DFT results

formula	space group	system	method	remark	result
Mo2C	Pbcn	dissolved Au, rich limits set by the pure elements or spontaneous vacancies, ignoring other compounds	RPBE on r2SCAN geometries	not checked against measurements	equilibrium interstitial diffusion activation energy Q in the Mo-rich limit, measured from its lowest-energy site 4.58 eV; equilibrium interstitial diffusion activation energy Q in the C-rich limit, measured from its lowest-energy site 4.86 eV
Nb3Al	Pm-3n	free-standing 0.77 nm diameter [111] nanowire, 24 atoms per repeat, as Al6Nb18	RPBE on rescaled r2SCAN geometries	this method missed its lab check on elements' work functions	work function Φ 3.42 eV
additional He atom in a-Ru₅₀Ta₅₀	-	in one cell, at the highest saddle of the easiest endless path, with nearby atoms Ta 1.97, Ta 2.08, Ta 2.09, Ta 2.52 Å away, without zero-point energy	PBEsol on rescaled r2SCAN geometries	not checked against measurements; a site's energy may be too low, if the glass itself settled; for H in metallic glasses such barriers are mostly above the measured ones; a learned potential made the glass	diffusion activation energy 1.06 eV
amorphous ternary oxide containing gallium and zinc in a mole ratio of 1 to 1	-	Zn atom (bonded to 5 O; 3.96 Å from the defect) at an O vacancy (charge 0; the missing O was bonded to 1 Ga and 3 Zn; nearest metals Zn at 1.5 Å, Zn at 1.6 Å, Zn at 1.9 Å, Ga at 1.9 Å and Zn at 3.7 Å)	DFT-r2SCAN	such values missed their lab check; a learned potential made the glass	C_Q (e²qQ/h) of ⁶⁷Zn -22.7 MHz; η (EFG) 0.88
Ir(C2H4)2Cp adsorbed on Ir(211) precovered with 7.7 CO per nm²	-	A = 1.82 nm²	RPBE//rev-vdW-DF2	the same calculation in rev-vdW-DF2 missed its lab check on clean surfaces; it binds differently on the clean surface	change in adsorption energy relative to the clean surface (positive = weaker binding) 4.30 eV
aqueous cleavage of the Si-O bond of Si(OH)3-OGe(OH)3 (a cluster model of SiGe's oxide) by HF2⁻ with NH4⁺	-	3 additional explicit water molecules, 1 M preassociated etchant, associative pathway	r2SCAN-D4/SMD//B3LYP-D4	this method missed its lab check; in ωB97M-V/SMD it lies below a neighboring minimum, so is no barrier from that side	ΔG‡(TS2, H transfer) measured from the separated reactants at 25 °C 13.9 kJ mol⁻¹; Gibbs free energy of TS3 (Si-O bond cleavage) relative to the separated reactants at 25 °C 18.9 kJ mol⁻¹
cubic Mg1 Se8 Zn7	F4̄3m	Sc incorporated on the Zn sublattice, alloy with ordered site occupancy, 4b crystallographic site with 4 adjacent selenium atoms, 2.47 Å away on average	DFT-r2SCAN	-	distance between Sc and its nearest neighbor Se in the 0 charge state 2.65 Å; distance of the Sc atom from the lattice site, charge 0 0.01 Å
hexagonal La₂O₃	-	Ni incorporated on the La sublattice, spin magnetic moments of 6 and 5 μB in charge states +3 and +2, respectively	HISS	the same atoms are lower as another defect; the spin is unsure; the host itself traps this carrier about as well; this method missed its lab check	(+3/+2) CTL above the VBM 1.02 eV; (+3/+2) CTL below the CBM 4.87 eV
amorphous In-Ga oxide (In:Ga = 1:1)	-	O atom (bonded to 2 In and 1 Ga; 3.24 Å from the defect) at an O vacancy holding one H (charge +1; as H on metal; the missing O was bonded to 1 In and 2 Ga; nearest metals Ga at 1.6 Å, In at 2.2 Å, Ga at 2.8 Å, In at 3.4 Å and Ga at 3.6 Å)	DFT-r2SCAN	not checked against measurements; a learned potential made the glass; includes a lasting rearrangement of the glass; without the cell's charged background, about 0.2 eV higher per unit of positive charge; with the core hole its sign may differ	initial-state O 1s core-level binding energy shift relative to the O average in the defect-free film 0.72 eV; initial-state chemical shift of the O 1s XPS binding energy from the same atom's defect-free value 0.19 eV
bare (111)-oriented copper surface	-	Zr atom (bonded to 3 N and 5 C) of intact adsorbed ZrCp(NMe2)3, areal coverage of 0.67 per square nanometer	r2SCAN on r2SCAN+rVV10 geometries	-	atoms-in-molecules (AIM) charge on Zr in the ground state 2.21 e; Q_Bader of Zr (final state, incl. core-hole charge) 1.92 e; Bader electrons gained by the adsorbate upon core-hole creation (overestimates the charge transfer) 0.93
a-SiOC (9 at.% C, H-free, Si₄₂C₁₀O₆₄ supercell)	-	reaction Si-O + CH3OH → Si-OCH3 + H-O of one molecule with one Si-O bond, averaged over 3 representative bonds	rev-vdW-DF2 on r2SCAN+rVV10 geometries	the same calculation in r2SCAN+rVV10 missed its lab check on reaction energies; the glass is a bond-switching model	E(product) − E(empty glass) − E(free molecule) 0.86 eV
β-Si₃N₄	P6₃/m	Cd incorporated on the Si sublattice, q = -2, defect density 1×10²⁰ cm⁻³, without phonon-carrier scattering, orientational average	HSE06 (partly with r2SCAN force constants) + T-matrix and Boltzmann transport	the same calculation in r2SCAN missed its lab check on dopants that give free carriers; the defect's scattering is probably a little low; this method makes the pure crystal's conductivity far too high; a defect's relative effect may be much too large	drop in κ_lat at T = 300 K 73 %
reactant complex of the gas-phase abstraction Al(CH3CH(CH3)O)(CH3)2 + Br → Al(CH3CH(CH2)O)(CH3)2 + HBr	-	doublet state	ωB97X-D3(BJ)	-	C–H distance (bond broken in the reaction) 1.10 Å; C–H Mayer BO (bond cleaved in the reaction) 0.97; Br-H bond distance (bond that forms during the reaction) 3.51 Å; Mayer bond order for the bromine–hydrogen bond established in the course of the reaction 0.00
alpha-quartz SiO2	P3221	C on O's site next to P on Si's site, net spin 0 μB at charge +3 and 1 μB at charge +2	DD-r2SCAN	one charge is never the lowest (negative U); the pair isn't bound at some charges; an unsure charge correction	mass-weighted displacement ΔQ between charge states +3 and +2 10.11 amu^½ Å; largest atom displacement on changing charge state, +3/+2 0.87 Å
polar orthorhombic (Pca21) Hf₀.₅Zr₀.₅O₂ with Ce on 12.5% of the cation sites	-	(111) layer under equibiaxial strain of -2%, one Hf₁₄Zr₁₄Ce₄O₆₄ special quasi-random cell, domain-wall-free switching with interchange of spacer and polar sublayers	DFT-r2SCAN	not checked against measurements	polarisation switching barrier 22.7 meV per formula unit; ΔE between final and initial polarization states, E_final − E_initial, with dopants kept on their original sites 5.0 meV per formula unit; spontaneous polarisation along c, taken as half the switched charge 47.2 μC/cm²
wurtzite AlN	P6₃mc	Cl incorporated on the N sublattice, spin magnetic moments of 0 and 1 μB in charge states +2 and +1, respectively	HISS	from an extrapolated curve; such values missed their lab check	Franck–Condon shift dFC in charge state +1, from the geometry of charge state +2 1.37 eV; Huang–Rhys factor in charge state +1, starting from the geometry of charge state +2 22
fluorinated monoclinic HfO2(-111), with 18.3 F per nm²	-	one impact of a neutral 25 eV Kr atom, incident along the normal, on a line that passes 1.14 Å from F 1.0 Å above the top and 1.30 Å from Hf 0.5 Å below the top, slab at 0 K, at the moment of the greatest force on the projectile	r2SCAN molecular dynamics	the total energy wasn't well conserved; one trajectory, not a mean	E_kin of the projectile 4.83 eV
an O vacancy near the interface of orthorhombic Hf0.5Zr0.5O2(100) on amorphous Al2O3	-	5.1 Å into the amorphous Al2O3 from interface 1, at a site bonded to 3 Al	TASK	one site in one model; a metastable level in HSE06; a nearby site is lower; a lower state of another sort isn't counted; a lower structure may be missing; the same calculation in HSE06 missed its lab check	thermodynamic transition level (+2/+1) with respect to the valence band maximum of orthorhombic Hf₀.₅Zr₀.₅O₂ 4.86 eV
bare Si(100), with buckled dimers (p(2×2))	-	surface Si atom (bonded to 3 Si, and to N of the adsorbate; 0.2 Å below the adsorbate-free surface's top heavy atom) beside reacted SiH2(NEt2)2 (split into C4H12NSi (on Si) and C4H10N (on Si)), coverage 0.42 per nm²	PBEsol ΔSCF on r2SCAN+rVV10 geometries	its lab check passed, but had no case like this; other products may be lower	Si 2p3/2 BE (vs. E_vac of the adsorbate-free surface, one-point calibration to experiment) 104.63 eV; Si 2p3/2 core-level shift with respect to the substrate line 0.29 eV
InAlP₂ (P-4m2) with 3.12% of the P sites occupied by S (6.8×10²⁰ cm⁻³)	-	non-SOC calculation, ordered alloy host at its undoped r2SCAN lattice constants, periodic neutral impurity array	TASK on r2SCAN geometries	not checked against measurements	height of the conduction valley at 0.21 of the Γ-to-Z distance above the conduction band minimum in the pristine host 0.108 eV; doped-minus-undoped energy of the conduction valley at 0.21 of the way from Γ to Z relative to the conduction band edge -0.008 eV; energy of the R conduction valley above the CBM, undoped host 0.103 eV; Δ energy of the R conduction valley above the CBM, doped vs. undoped -0.044 eV
a shorted capacitor of wurtzite Al0.67Sc0.33N (0001) between Pt(111) electrodes	-	8 cation planes thick, ordered alloy with zigzag chains of the rarer cation, fcc Pt strained to fit the film, abrupt single-domain model, with Ti in place of the metal of the electrode's first plane at its top interface	RPBE on r2SCAN+rVV10 geometries	not checked against measurements; an electrode reconstructed	difference in electron barrier height averaged over both contacts (upward minus downward polarisation) -0.16 eV; energy of the up-polarized state relative to the down-polarized state 3.06 J/m²
RuCp2 adsorbed on Ru(10-15) precovered with 8.9 NH per nm²	-	A = 1.69 nm²	RPBE//rev-vdW-DF2	the same calculation in rev-vdW-DF2 missed its lab check on clean surfaces; an adsorbed state may be short-lived; it binds differently on the clean surface	change in adsorption energy relative to the clean surface (positive = weaker binding) 0.97 eV
hydroxylated wz-ZnO(0001) (5.6 μ-OH nm⁻²)	-	Cl atom (bonded to 2 Zn of the surface) of reacted Cl2 (split into Cl (on Zn) and Cl (on O and Zn)), areal coverage of 0.92 per square nanometer	r2SCAN ΔSCF on r2SCAN+rVV10 geometries	its lab check passed, but had no case like this; the slab has an unscreened polarization field; the slab's own field lowers the top's lines by roughly 0.2 eV against the substrate's; other products may be lower	Cl 2p3/2 BE (vs. E_vac of the adsorbate-free surface, one-point calibration to experiment) 201.45 eV
the 180° domain wall on (10-10) in wurtzite Al0.500Zn0.250Hf0.250N	-	the zigzag inversion boundary IDB*, one random arrangement of 216 sites	LDA on r2SCAN+rVV10 geometries	not checked against measurements	γDW 174 mJ/m²; average domain wall migration barrier per unit area for a one-step advance of a flat wall 253 mJ/m²